{"compound": "NiAs-type AuSn", "system": "under +4.5% shear between [0001] and [11-20]", "method": "DFT (PBEsol)", "average DOS within approximately ±0.2 eV of the Fermi level [states/eV per atom]": 0.329, "mean magnitude of the group velocity on the Fermi surface [10⁵ m/s]": 11.15, "strain energy [meV per atom]": 3.872, "shearing stress [GPa]": 1.280}
{"compound": "HfGeSi4N8", "space_group": "R3m", "method": "PET-MAD-S 1.6 (machine-learned potential)", "shear modulus (VRH average) [GPa]": 189.6, "E_VRH [GPa]": 456.2, "c11 [GPa]": 538.4, "c12 [GPa]": 136.1, "c13 [GPa]": 106.4, "c33 [GPa]": 532.4}